DFT results

[r²SCAN] Mg2HfRh5B2 [P4/mbm]: N(E_F) = 0.23 per eV per atom